- SrAl₂Ge₂ (P3̄m1), hole transport: HSE06 + SOC highest power factor over relaxation time (300 K) 4.4 ×10¹⁰ W/(m K² s), highest power factor over relaxation time (600 K) 15 ×10¹⁰ W/(m K² s), highest power factor over relaxation time (900 K) 29 ×10¹⁰ W/(m K² s)
- CdPd₃O₄ (Pm3̄n), hole transport: r2SCAN + SOC (remark: The undoped crystal's own electrons and holes change the coefficient by 10 μV/K or more up to 10²⁰ per cm³ at 300 K, up to 10²¹ at 600 K and up to 10²¹ at 900 K, and the second set's often at heavier doping and lower temperature too. Those values, of which some even have their sign reversed, hang on the overlap, and on giving electrons and holes the same relaxation time. r2SCAN can close a real gap) highest power factor over relaxation time (300 K) 19 ×10¹⁰ W/(m K² s), highest power factor over relaxation time (600 K) 30 ×10¹⁰ W/(m K² s), highest power factor over relaxation time (900 K) 29 ×10¹⁰ W/(m K² s)
- tetragonal tungsten trioxide (P4/ncc), electrons in the conduction band: r2SCAN + SOC highest power factor over relaxation time (300 K) 14 ×10¹⁰ W/(m K² s), highest power factor over relaxation time (600 K) 28 ×10¹⁰ W/(m K² s), highest power factor over relaxation time (900 K) 40 ×10¹⁰ W/(m K² s)
- 2H-YCuO2 (P63/mmc), electrons: HSE06 + SOC highest power factor over relaxation time (300 K) 12 ×10¹⁰ W/(m K² s), highest power factor over relaxation time (600 K) 35 ×10¹⁰ W/(m K² s), highest power factor over relaxation time (900 K) 59 ×10¹⁰ W/(m K² s)